First-principles data

ordered Mg0.5Zn0.5O (I-42d, no. 122), (110) slab, outermost layer MgZnO2, subsurface MgZnO2, from the bulk band edges by r2SCAN meta-GGA -> ionisation energy 5.99 eV
AgInS2 (Pna21), (110) surface, ending in AgS over AgS and InS, from the bulk band edges by r2SCAN meta-GGA -> ionisation energy 6.36 eV
Ce3CI5 (P-1, no. 2), (011) slab, outermost layer I, subsurface I, I, Ce, Ce and CeI, from the bulk band edges by r2SCAN meta-GGA -> ionisation energy 4.03 eV
Sr3MgTa2O9 (P-3m1), (10-10) surface, ending in half a plane of SrMgO over 2 O, from the bulk band edges by r2SCAN meta-GGA -> ionisation energy 5.11 eV
Ag2CuTaTe4 (P-42m), (100) surface, ending in half a plane of Ag over 2 Te, from the bulk band edges by r2SCAN+rVV10 -> ionisation energy 4.33 eV
CsN3O4 (Pca21, no. 29), (010) slab, outermost layer O, subsurface O and O, from the bulk band edges by HSE06 hybrid DFT -> ionisation energy 7.90 eV
ordered SrSe0.25S0.75 (C2/m, no. 12), (201) slab, outermost layer half a plane of Se, subsurface Sr, from the bulk band edges by HSE06 hybrid DFT -> ionisation energy 5.57 eV
CsLuCdTe3 (Cmcm), (011) surface, ending in Cd over Te, from the bulk band edges by r2SCAN+rVV10 -> ionisation energy 4.75 eV
dittmarite-type NH4CoPO4·H2O, (010) slab, outermost layer 2 H, subsurface N, 2 H and O, from the bulk band edges by HSE06 hybrid DFT -> ionisation energy 3.94 eV
tetragonal KHF2, (112) slab, outermost layer F, subsurface K2H2F2, from the bulk band edges by r2SCAN meta-GGA -> ionisation energy 8.01 eV
hexagonal La2O3 (P-3m1, no. 164), (10-10) slab, outermost layer half a plane of O, subsurface LaO, from the bulk band edges by HSE06 hybrid DFT -> ionisation energy 5.56 eV
RbGdTe4 (P4/nbm), (101) surface, ending in Te over Te and RbGd, from the bulk band edges by r2SCAN+rVV10 -> ionisation energy 3.88 eV
orthorhombic PbBr2, (100) slab, outermost layer Br, subsurface Pb and Br, from the bulk band edges by HSE06 hybrid DFT -> ionisation energy 7.58 eV
ordered In1.75Ga0.25O3 (C2/c, no. 15), (110) slab, outermost layer InO3, subsurface 2 In, from the bulk band edges by HSE06 hybrid DFT -> ionisation energy 6.87 eV
TiSiO4 (F-43m, no. 216), (110) slab, outermost layer O, subsurface TiSiO2, from the bulk band edges by HSE06 hybrid DFT -> ionisation energy 10.15 eV
ordered Ba0.5Ca0.5Ga2O4 (Imm2, no. 44), (100) slab, outermost layer BaCaO2, subsurface O, from the bulk band edges by HSE06 hybrid DFT -> ionisation energy 6.52 eV
half-Heusler NbRuSb (F-43m, no. 216), (110) slab, outermost layer NbRuSb, subsurface NbRuSb, from the bulk band edges by HSE06 hybrid DFT -> ionisation energy 4.50 eV
Ba4MnTaO8 (Cmmm), (010) surface, ending in Ba2O2 over MnTaO4, from the bulk band edges by r2SCAN+U -> ionisation energy 2.25 eV
half-Heusler TiNiSn, (100) slab, outermost layer TiSn, subsurface Ni, from the bulk band edges by HSE06 hybrid DFT -> ionisation energy 4.73 eV
Ag3InGa2Se6 (I-4, no. 82), (105) slab, outermost layer Se, subsurface Ga, Se and InSe, from the bulk band edges by r2SCAN+rVV10 -> ionisation energy 5.67 eV
CaS3O10 (P21/c, no. 14), (001) slab, outermost layer O (out of 3 O), subsurface O, S, O, 2 O (out of 3 O), SO, O, O, CaO2, 2 S, CaO2, O, O, SO, 3 O, O, S, O, O, S, O, 3 O, SO and 2 O, from the bulk band edges by HSE06 hybrid DFT -> ionisation energy 10.11 eV
C12H24INaO6 (R-3, no. 148), (11-20) slab, outermost layer half a plane of H6C2, subsurface C, from the bulk band edges by r2SCAN+rVV10 -> ionisation energy 4.43 eV
Y2AgCuO4 (P-6m2, no. 187), (0001) slab, outermost layer half a plane of Ag, subsurface O, from the bulk band edges by r2SCAN meta-GGA -> ionisation energy 3.73 eV
Cu2BeSnSe4 (I-4), (103) surface, ending in Se over Be, from the bulk band edges by HSE06 hybrid DFT -> ionisation energy 5.70 eV